Calculated properties

formula	symmetry	system	functional	remark	result
clean monoclinic ZrO2(-111) surface	-	F atom (bonded to C; F-C 1.31 Å; one of 2 alike) of intact adsorbed hexafluorobutadiene, surface coverage 0.75 nm⁻²	HSE06 ΔSCF on r²SCAN+rVV10 geometries	not checked against measurements; at best metastable, as a reacted form is lower	core-level F 1s binding-energy shift relative to F bonded to C in gaseous C4F6, F-C 1.31 Å -1.44 eV
gas-phase dissociative ionization e⁻ + Fe(dmbd) → Fe + dmbd⁺ + 2 e⁻	-	dmbd: 2,3-dimethylbutadiene	CCSD(T)//ωB97X-D3(BJ)	not checked against measurements	reaction threshold energy from thermochemistry at 0 K 9.56 eV
cubic Y2O3	Ia-3	nitrogen at the oxygen position, M_tot = 1 μ_B at q = +4, M_tot = 2 μ_B at q = +3, metastable state at q = +3	HISS	it has rearranged away from the named sites; one charge is never the lowest (negative U); a lower electronic state was found; such values missed their lab check	lattice relaxation energy in charge state +4, starting from the relaxed structure of charge state +3 1.12 eV; HR factor, q = +4, starting at the q = +3 geometry 32; effective harmonic phonon energy of the q = +4 potential energy curve in the +4/+3 configuration coordinate diagram 29 meV; lattice relaxation energy in charge state +3, starting from the relaxed structure of charge state +4 1.14 eV; HR factor, q = +3, starting at the q = +4 geometry 32; effective harmonic phonon energy of the q = +3 potential energy curve in the +4/+3 configuration coordinate diagram 31 meV
bare tetragonal SrTiO3(001), SrO-ended	-	ordered monolayer of the amine C10H6F17N (R-NH2 → RNH2*, R = 1H,1H,2H,2H-perfluorodecyl), Γ = 1.65 molecules nm⁻², 1/cell	rev-vdW-DF2	this kind of calculation missed its lab check; such tilts were far too large	cant angle of the chains from the surface normal 68 degrees
amorphous In-Ga-Zn-O (In:Ga:Zn = 3:2:1)	-	O atom (bonded to 2 In and 2 Ga; 3.00 Å from the defect) at an O vacancy (charge +2; the missing O was bonded to 1 In and 2 Ga; nearest metals In at 2.2 Å, Ga at 2.4 Å, Ga at 3.2 Å, In at 3.7 Å and Ga at 3.8 Å)	r2SCAN	such values missed their lab check; a learned potential made the glass	¹⁷O quadrupolar coupling constant C_Q -3.67 MHz; quadrupolar asymmetry 0.07
amorphous indium zinc oxide with an atomic In:Zn ratio of 1:2	-	O atom (bonded to 3 In and 1 Zn; to 3 In without the defect; 3.51 Å from the defect) at interstitial H (charge +1; as a hydroxyl; nearest metals Zn at 2.3 Å, In at 2.5 Å, In at 2.6 Å, In at 2.8 Å and In at 2.9 Å)	r2SCAN	such values missed their lab check; a learned potential made the glass	¹⁷O quadrupolar coupling constant C_Q 3.64 MHz; quadrupolar asymmetry 0.51
wet-etch step in which aqueous HF and H3O⁺ together break the Ge-O bond of the SiGe oxide model Ge(OH)F2-OSiH3	-	extra explicit H2O: 3, etchant: 1 mol/L, preassociated, mechanism: associative	ωB97M-V/SMD//B3LYP-D4	this method missed its lab check	Gibbs free energy of the product complex relative to the separated reactants at 25 °C -23.3 kJ/mol
hydroxylated α-Al2O3 (0001) facet with bridge-bonded OH at a surface concentration of 15.3/nm²	-	C atom (in a molecule with no bond to the surface; bonded to 3 H and Si; one of 3 alike) of intact adsorbed SiMe3(OMe), surface coverage 0.73 nm⁻²	PBEsol ΔSCF on r²SCAN+rVV10 geometries	its lab check passed, but had no case like this	C 1s core-level binding energy (CLBE, from the surface's pre-adsorption vacuum level, aligned to one measured peak) 289.03 eV
4H-SiC	-	complex formed by interstitial oxygen and a native carbon interstitial, overall spin moment 0 μB when the defect charge is +2, 1 μB when it is +1	r²SCAN + one-dimensional multiphonon theory with HSE06 coupling	such values missed their lab check badly, and real capture can be far faster	direct multiphonon hole capture cross-section at room temperature, charge state +1 4.4e-19 cm²
HfCp(NMe2)3 adsorbed on bare hexagonal La2O3(0001)	-	coverage 0.83 per nm², intact	r²SCAN+rVV10	-	q_ads (Bader, net) -0.10 e; VL shift upon adsorption -0.09 eV
2H-WSe2:Cl (P63/mmc, 6.25% Se-site substitution, [Cl] = 2.0×10²¹ cm⁻³)	-	bulk layered material, ordered neutral dopants, lattice constants fixed at pristine r2SCAN+rVV10 values, SOC neglected	LAK on r²SCAN+rVV10 geometries	not checked against measurements	Cl contribution to the conduction band minimum 2.4 %; CBM spin splitting (minority − majority) 0.062 eV
monoclinic HfO2	-	complex formed by tin at the hafnium position and nitrogen at the oxygen position, ground-state configuration in each charge state	DD-r²SCAN	the supercell may bias an open shell's anisotropy; not checked against measurements	dE_f/dε_∥ ((001) biaxial strain, tension positive, charge state +2, E_F = E_VBM) -4 meV/%; strain coefficient of the formation energy for uniaxial stress along [100], tension positive, charge state q = +2, E_F = VBM 34 meV/%
single Cu adatom on Al(111) with 0.25 ML W substituted into the top layer	-	-	r²SCAN+rVV10	the added element's arrangement is assumed	d_min(adatom–Al) at the saddle point of the lowest-energy hopping path 2.33 Å; saddle-point height over the outermost atom of the clean surface, lowest-energy hopping path 1.64 Å; absolute Hirshfeld spin moment of the adatom at the saddle point of the easiest hop 0.00 μ_B
InSb (F-43m) with O on 3.12% of the Sb sites (4.5×10²⁰ cm⁻³)	-	periodic array of neutral dopants, at the undoped r2SCAN+rVV10 lattice, no spin-orbit coupling	r2SCAN	not checked against measurements; its carriers are neither clearly free nor bound	doping-induced valence band edge shift (aligned at the host cores) -0.075 eV; VBM spectral weight 88 %; VBM weight on O 1.0 %
MgO	-	hafnium at the magnesium position, overall spin moment 1 μB when the defect charge is +1, 2 μB when it is 0	HSE06 + one-dimensional multiphonon theory	from an extrapolated curve; other routes probably dominate; such values missed their lab check badly, and real capture can be far faster	σ_n (direct multiphonon, 300 K, q = +1) 7.6e-21 cm²; σ_n (direct multiphonon, 150 K, q = +1) 2.6e-21 cm²; σ_n (direct multiphonon, 450 K, q = +1) 2.4e-20 cm²; electron capture coefficient C_n at room temperature by direct multiphonon capture, initial charge state +1 1.5e-13 cm³/s; E_a of the electron capture cross section around 300 K, defect initially in charge state +1 0.07 eV
extra O atom at an interstitial site near the amorphous Al2O3/amorphous InGaZnO4 interface	-	5.0 Å from interface 2 in a-Al2O3, bonded to 1 O for q = +2 and to 3 Al for q = -2	r2SCAN	one site in one model; shallow levels aren't counted; its depth differs with its charge	q(E_F = E_VBM), a-InGaZnO4 0.00 e; stable charge q with the Fermi energy at the amorphous InGaZnO4 conduction-band edge -2 e
a CuInP2S6-type monolayer of CuScP2Se6	-	uniform polarization reversal at fixed lattice, starting with the dipole pointing up, s is the path length over all atoms	r²SCAN+rVV10	not checked against measurements	electric potential of the vacuum above relative to the vacuum below at s = 0.28 Å 0.42 V; electric potential of the vacuum above relative to the vacuum below at s = 0.63 Å 0.30 V; electric potential of the vacuum above relative to the vacuum below at s = 0.92 Å 0.19 V; electric potential of the vacuum above relative to the vacuum below at s = 1.3 Å 0.09 V; electric potential of the vacuum above relative to the vacuum below at s = 1.68 Å 0.00 V
gas-phase reaction Al(CH3)3 + SiCl(OSiH3)3 → Al(CH3)2Cl + Si(CH3)(OSiH3)3	-	second reactant: a molecular model of a chloride; surface modeled: silica	transition-state theory with Eckart tunneling on PW6B95-D3(BJ)//ωB97X-D3(BJ)	not checked against measurements	log₁₀ of the rate coefficient in cm³ molecule⁻¹ s⁻¹ at 100 °C in the high-pressure limit -25.9; log₁₀ of the rate coefficient in cm³ molecule⁻¹ s⁻¹ at 200 °C in the high-pressure limit -23.8; log₁₀ of the rate coefficient in cm³ molecule⁻¹ s⁻¹ at 300 °C in the high-pressure limit -22.4; log₁₀ of the rate coefficient in cm³ molecule⁻¹ s⁻¹ at 400 °C in the high-pressure limit -21.4
α-cristobalite SiO2(101) slab bearing 4.9 single silanols (≡Si-OH) per square nanometer of surface	-	band of the Si-O stretch of O bonded to Ir and Si (one mode per cell) at the reacting site after the step O-H* + Ir(MeCp)(chd) → O-Ir(chd)* + MeCpH (chd = 1,3-cyclohexadiene), 1.6 nm² surface cell	rev-vdW-DF2	the product may have lower forms	average length of the stretching bonds 1.634 Å
a shorted capacitor of wurtzite Al0.67Sc0.33N (0001) between W(110) electrodes	-	8 cation planes thick, ordered alloy with zigzag chains of the rarer cation, bcc W strained to fit the film, abrupt single-domain model, with 2/3 N added for each outermost cation at its top interface, polarized toward the top interface	RPBE on r²SCAN+rVV10 geometries	not checked against measurements	top-interface n-type SBH change from its stoichiometric value 0.47 eV
BaZrO3 (perovskite, 8 f.u. cell, 1 Sc in place of Zr, 1 F in place of O)	-	lowest-energy configuration found, zero stress, space group Pm, pseudocubic axes with a ≤ b ≤ c	PBEsol	the same calculation in PBEsol on the r2SCAN+rVV10 structure missed its lab check; its symmetry isn't settled	ε_∞,aa 4.84; high-frequency dielectric constant along b 4.75; optical dielectric constant along the c axis 4.89
Ru_Si substitutional defect at the (114) symmetric [1-10]-tilt grain boundary in C11b MoSi2	-	A = 0.81 nm² per solute	RPBE	not checked against measurements; the fracture surfaces are metastable	Rice-Wang embrittlement energy per solute atom, signed negative for embrittlers and positive for cohesion enhancers, solute not redistributed after cleavage 1.79 eV
amorphous In-Ga-Zn-O (In:Ga:Zn = 4:1:1)	-	O atom (bonded to 4 In; 3.38 Å from the defect) at interstitial H (charge +1; as a hydroxyl; nearest metals In at 2.4 Å, In at 2.6 Å, In at 2.7 Å, Ga at 2.8 Å and Ga at 2.8 Å)	r2SCAN	not checked against measurements; a learned potential made the glass; includes a lasting rearrangement of the glass; without the cell's charged background, about 0.2 eV higher per unit of positive charge; with the core hole its sign may differ	initial-state ΔBE(O 1s) vs. the O mean in the defect-free film 0.02 eV; O 1s binding energy shift in the initial-state approximation, relative to the same atom without the defect 0.28 eV
one bromine atom introduced into the amorphous TaN structure	-	in one cell, at the highest saddle of the easiest endless path, with nearby atoms Ta 2.44, Ta 2.52, Ta 2.57, N 2.63, N 2.63, N 2.67, N 2.73, N 2.74, Ta 2.93, Ta 3.04 Å away, without zero-point energy	RPBE on rescaled r²SCAN geometries	not checked against measurements; for H in metallic glasses such barriers are mostly above the measured ones; a learned potential made the glass	activation energy for permeation per atom relative to Br2 gas 5.05 eV